{"compound": "InSnSb", "space_group": "P3m1", "system": "on the lattice of AuSnSb", "method": "WC", "density of states within about 0.2 eV of the Fermi level [states/eV per atom]": 0.402}
{"compound": "Hf2MoN", "space_group": "Immm", "method": "TM", "density of states within about 0.2 eV of the Fermi level [states/eV per atom]": 0.657, "mean Fermi velocity [10⁵ m/s]": 2.929}
{"compound": "ScPdGe", "space_group": "P-62m", "system": "using the TiPdGe cell parameters", "method": "HSE03", "density of states within about 0.2 eV of the Fermi level [states/eV per atom]": 0.457}
{"compound": "alpha′-Ag3In", "space_group": "Pm-3m", "system": "under +1.12% shear between [001] and [110]", "method": "HISS", "density of states within about 0.2 eV of the Fermi level [states/eV per atom]": 0.233, "mean Fermi velocity [10⁵ m/s]": 14.91, "energy relative to the unstrained cell [meV/atom]": 0.390, "shear stress [GPa]": 0.622}